{"compound": "ScRu2", "space_group": "P63/mmc", "method": "r2SCAN meta-GGA", "imaginary dielectric function ε2 (interband only) at 0.5 eV": 73, "imaginary dielectric function ε2 (interband only) at 0.75 eV": 65, "imaginary dielectric function ε2 (interband only) at 1 eV": 50, "imaginary dielectric function ε2 (interband only) at 1.25 eV": 46, "imaginary dielectric function ε2 (interband only) at 1.5 eV": 44, "imaginary dielectric function ε2 (interband only) at 2 eV": 34}
{"compound": "Ca₃YZr₂N₆", "space_group": "No. 12", "method": "r2SCAN meta-GGA", "imaginary dielectric function ε2 (interband only) at 3 eV": 4.4, "imaginary dielectric function ε2 (interband only) at 5 eV": 3.1}
{"compound": "Ca₄Rh₂Zn₃", "space_group": "No. 12", "method": "r2SCAN meta-GGA", "imaginary dielectric function ε2 (interband only) at 0.5 eV": 67, "imaginary dielectric function ε2 (interband only) at 0.75 eV": 44, "imaginary dielectric function ε2 (interband only) at 1 eV": 29, "imaginary dielectric function ε2 (interband only) at 1.25 eV": 23, "imaginary dielectric function ε2 (interband only) at 1.5 eV": 16, "imaginary dielectric function ε2 (interband only) at 2 eV": 10}
{"compound": "LuRh", "space_group": "Pm-3m", "method": "r2SCAN meta-GGA", "imaginary dielectric function ε2 (interband only) at 0.5 eV": 73, "imaginary dielectric function ε2 (interband only) at 0.75 eV": 42, "imaginary dielectric function ε2 (interband only) at 1 eV": 32, "imaginary dielectric function ε2 (interband only) at 1.25 eV": 22, "imaginary dielectric function ε2 (interband only) at 1.5 eV": 15, "imaginary dielectric function ε2 (interband only) at 2 eV": 9.7}
{"compound": "Mg₄Sn₅", "space_group": "No. 139", "method": "r2SCAN meta-GGA", "imaginary dielectric function ε2 (interband only) at 0.5 eV": 226, "imaginary dielectric function ε2 (interband only) at 0.75 eV": 117, "imaginary dielectric function ε2 (interband only) at 1 eV": 74, "imaginary dielectric function ε2 (interband only) at 1.25 eV": 45, "imaginary dielectric function ε2 (interband only) at 1.5 eV": 33, "imaginary dielectric function ε2 (interband only) at 2 eV": 17}
{"compound": "La2Pd5Cu2Ag", "space_group": "P4/mbm", "method": "r2SCAN meta-GGA", "imaginary dielectric function ε2 (interband only) at 0.5 eV": 66, "imaginary dielectric function ε2 (interband only) at 0.75 eV": 47, "imaginary dielectric function ε2 (interband only) at 1 eV": 27, "imaginary dielectric function ε2 (interband only) at 1.25 eV": 22, "imaginary dielectric function ε2 (interband only) at 1.5 eV": 19, "imaginary dielectric function ε2 (interband only) at 2 eV": 27}
{"compound": "LaRh3B2", "space_group": "P6/mmm", "method": "r2SCAN meta-GGA", "imaginary dielectric function ε2 (interband only) at 3 eV": 15, "imaginary dielectric function ε2 (interband only) at 5 eV": 9.0}
{"compound": "Zr₃Nb₂Sn₃", "space_group": "No. 193", "method": "r2SCAN meta-GGA", "imaginary dielectric function ε2 (interband only) at 0.5 eV": 48, "imaginary dielectric function ε2 (interband only) at 0.75 eV": 29, "imaginary dielectric function ε2 (interband only) at 1 eV": 26, "imaginary dielectric function ε2 (interband only) at 1.25 eV": 25, "imaginary dielectric function ε2 (interband only) at 1.5 eV": 27, "imaginary dielectric function ε2 (interband only) at 2 eV": 23}
{"compound": "PdCu₃", "space_group": "No. 139", "method": "r2SCAN meta-GGA", "imaginary dielectric function ε2 (interband only) at 3 eV": 9.3, "imaginary dielectric function ε2 (interband only) at 5 eV": 4.7}
{"compound": "CaNi₄In₂", "space_group": "No. 140", "method": "r2SCAN meta-GGA", "imaginary dielectric function ε2 (interband only) at 0.5 eV": 60, "imaginary dielectric function ε2 (interband only) at 0.75 eV": 53, "imaginary dielectric function ε2 (interband only) at 1 eV": 35, "imaginary dielectric function ε2 (interband only) at 1.25 eV": 27, "imaginary dielectric function ε2 (interband only) at 1.5 eV": 18, "imaginary dielectric function ε2 (interband only) at 2 eV": 14}
{"compound": "SrInSn", "space_group": "No. 187", "method": "r2SCAN meta-GGA", "imaginary dielectric function ε2 (interband only) at 0.5 eV": 2.3, "imaginary dielectric function ε2 (interband only) at 0.75 eV": 26, "imaginary dielectric function ε2 (interband only) at 1 eV": 15, "imaginary dielectric function ε2 (interband only) at 1.25 eV": 12, "imaginary dielectric function ε2 (interband only) at 1.5 eV": 11, "imaginary dielectric function ε2 (interband only) at 2 eV": 19}
{"compound": "Mg₄Pd₂Ag₃", "space_group": "No. 164", "method": "r2SCAN meta-GGA", "imaginary dielectric function ε2 (interband only) at 0.5 eV": 52, "imaginary dielectric function ε2 (interband only) at 0.75 eV": 19, "imaginary dielectric function ε2 (interband only) at 1 eV": 8.3, "imaginary dielectric function ε2 (interband only) at 1.25 eV": 4.6, "imaginary dielectric function ε2 (interband only) at 1.5 eV": 3.1, "imaginary dielectric function ε2 (interband only) at 2 eV": 2.0}